First-principles data

Q: What does r²SCAN give for the Zr-Co-In compound Zr$_{2}$Co$_{2}$In (space group P4/mbm)?
A: The shortest Co–Co distance is 2.40 Å, the minimum zirconium–cobalt bond distance d$_{min}$ is 2.71 Å and the minimum cobalt–indium bond distance d$_{min}$ is 2.89 Å.

Q: What does r²SCAN give for the potassium promethium terbium oxide K$_{2}$PmTbO$_{4}$ (space group P2/m)?
A: The minimum terbium–oxygen bond distance d$_{min}$ is 2.32 Å, the minimum promethium–oxygen bond distance d$_{min}$ is 2.38 Å and the minimum potassium–oxygen bond distance d$_{min}$ is 2.79 Å.

Task: estimate the r²SCAN result for CeAu2Cd (space group Fm-3m).
Answer: minimum gold–cadmium bond distance d$_{min}$ 3.08 Å and minimum cerium–gold bond distance d$_{min}$ 3.08 Å

Task: estimate the r2SCAN+rVV10 result for the rubidium potassium lead bromide Rb$_{2}$KPbBr$_{6}$ (space group P2$_{1}$/c).
Answer: minimum lead–bromine bond distance d$_{min}$ 2.85 Å, minimum potassium–bromine bond distance d$_{min}$ 3.15 Å and minimum rubidium–bromine bond distance d$_{min}$ 3.40 Å

Task: estimate the r2SCAN+rVV10 result for C$_{2}$H$_{3}$ClOS (space group Pnma).
Answer: minimum carbon–hydrogen bond distance d$_{min}$ 1.09 Å, minimum carbon–oxygen bond distance d$_{min}$ 1.19 Å, minimum carbon–sulfur bond distance d$_{min}$ 1.73 Å and minimum carbon–chlorine bond distance d$_{min}$ 1.80 Å

Task: estimate the r2SCAN+U result for B2 Mg1 Mn2 O6 (space group R$\bar{3}$).
Answer: minimum boron–oxygen bond distance d$_{min}$ 1.38 Å, minimum magnesium–oxygen bond distance d$_{min}$ 2.09 Å and minimum manganese–oxygen bond distance d$_{min}$ 2.10 Å

Q: What does r²SCAN give for the potassium thallium cadmium fluoride K$_{2}$Tl$_{2}$CdF$_{6}$ (space group C2/m)?
A: The minimum cadmium–fluorine bond distance d$_{min}$ is 2.24 Å, the minimum potassium–fluorine bond distance d$_{min}$ is 2.61 Å and the minimum thallium–fluorine bond distance d$_{min}$ is 2.65 Å.

Task: estimate the r²SCAN result for the Zr-Zn-Ga compound Zr$_{2}$Zn$_{3}$Ga (space group Fmmm).
Answer: shortest Zn–Zn distance 2.45 Å, minimum zinc–gallium bond distance d$_{min}$ 2.47 Å, minimum zirconium–zinc bond distance d$_{min}$ 2.93 Å and minimum zirconium–gallium bond distance d$_{min}$ 2.95 Å

Task: estimate the r²SCAN result for Mn5Ir (space group Amm2).
Answer: shortest Mn–Mn distance 2.56 Å and minimum manganese–iridium bond distance d$_{min}$ 2.66 Å

Task: estimate the r2SCAN+U result for RbRaUO4 (space group I4mm).
Answer: minimum uranium–oxygen bond distance d$_{min}$ 2.04 Å, minimum radium–oxygen bond distance d$_{min}$ 2.74 Å and minimum rubidium–oxygen bond distance d$_{min}$ 2.81 Å

Q: What does r²SCAN give for the Ti-Ni-Ir-Ga compound TiNiIrGa (space group I$\bar{4}$m2)?
A: The minimum nickel–gallium bond distance d$_{min}$ is 2.63 Å, the minimum titanium–iridium bond distance d$_{min}$ is 2.63 Å and the minimum titanium–nickel bond distance d$_{min}$ is 2.63 Å.

Q: What does r2SCAN+U give for RbCoRu2O8 (space group C2/m)?
A: The minimum ruthenium–oxygen bond distance d$_{min}$ is 1.73 Å, the minimum cobalt–oxygen bond distance d$_{min}$ is 1.99 Å and the minimum rubidium–oxygen bond distance d$_{min}$ is 2.95 Å.

Q: What does r²SCAN give for the protactinium osmium silicide Pa$_{2}$Os$_{3}$Si (space group R$\bar{3}$m)?
A: The minimum osmium–silicon bond distance d$_{min}$ is 2.51 Å and the shortest Pa–Pa distance is 2.86 Å.

Task: estimate the r2SCAN+rVV10 result for C$_{6}$H$_{2}$BrClI$_{2}$ (space group P2$_{1}$).
Answer: minimum carbon–hydrogen bond distance d$_{min}$ 1.08 Å, shortest C–C distance 1.39 Å, minimum carbon–chlorine bond distance d$_{min}$ 1.73 Å, minimum carbon–bromine bond distance d$_{min}$ 1.88 Å and minimum carbon–iodine bond distance d$_{min}$ 2.10 Å

Task: estimate the r²SCAN result for the Co-Ir compound CoIr$_{3}$ (space group Pm$\bar{3}$m).
Answer: minimum cobalt–iridium bond distance d$_{min}$ 2.68 Å

Task: estimate the r2SCAN+U result for Ba1 Co2 O7 Si2 (space group C2/c).
Answer: minimum silicon–oxygen bond distance d$_{min}$ 1.61 Å, minimum cobalt–oxygen bond distance d$_{min}$ 1.97 Å and minimum barium–oxygen bond distance d$_{min}$ 2.69 Å

Task: estimate the r²SCAN result for Mn2RhS4 (space group P4122).
Answer: minimum manganese–sulfur bond distance d$_{min}$ 2.36 Å and minimum rhodium–sulfur bond distance d$_{min}$ 2.37 Å

Q: What does r²SCAN give for the Fe-Ni-Cu compound FeNi$_{2}$Cu (space group I4/mmm)?
A: The minimum iron–nickel bond distance d$_{min}$ is 2.47 Å and the minimum nickel–copper bond distance d$_{min}$ is 2.47 Å.

Q: What does r²SCAN give for the Ti-Ru compound Ti$_{2}$Ru (space group Cmcm)?
A: The minimum titanium–ruthenium bond distance d$_{min}$ is 2.58 Å.

Q: What does r²SCAN give for the yttrium zirconium boride YZrB$_{4}$ (space group P6/mmm)?
A: The shortest B–B distance is 1.86 Å, the minimum zirconium–boron bond distance d$_{min}$ is 2.55 Å and the minimum yttrium–boron bond distance d$_{min}$ is 2.71 Å.

Q: What does r²SCAN give for Ge2 Pt3 Si2 (space group C2/m)?
A: The shortest Ge–Ge distance is 2.41 Å and the minimum platinum–silicon bond distance d$_{min}$ is 2.42 Å.

Task: estimate the r2SCAN+U result for the potassium calcium plutonium oxide K$_{3}$Ca$_{2}$PuO$_{6}$ (space group C2/m).
Answer: minimum plutonium–oxygen bond distance d$_{min}$ 2.17 Å, minimum calcium–oxygen bond distance d$_{min}$ 2.39 Å and minimum potassium–oxygen bond distance d$_{min}$ 2.71 Å

Q: What does r²SCAN give for the europium cobalt silicide EuCo$_{2}$Si$_{2}$ (space group I4/mmm)?
A: The minimum cobalt–silicon bond distance d$_{min}$ is 2.26 Å and the minimum europium–silicon bond distance d$_{min}$ is 3.08 Å.

Q: What does r2SCAN+rVV10 give for the rubidium yttrium bismuth sulfide Rb$_{3}$YBi$_{2}$S$_{6}$ (space group C2/m)?
A: The minimum yttrium–sulfur bond distance d$_{min}$ is 2.77 Å, the minimum bismuth–sulfur bond distance d$_{min}$ is 2.84 Å and the minimum rubidium–sulfur bond distance d$_{min}$ is 3.28 Å.